DFT results

According to WC+SOC, Ag3Pt (space group Pm-3m, no. 221) has an electronic DOS in a window of about ±0.4 eV centered on the Fermi energy of 0.349 states/eV per atom. According to DFT-LDA, TiSiC2 (space group P3m1) (remark: without LO-TO splitting) has a highest optical phonon frequency at Γ of 731 1/cm. At the DFT (PBEsol) level, Al2BAs3 (space group P3m1, no. 156) (remark: without LO-TO splitting) shows a highest optical phonon frequency at Γ of 627 1/cm. According to DFT (PBE), InW (space group Pm-3m, no. 221) has a calculated energy band gap of 0.0 eV.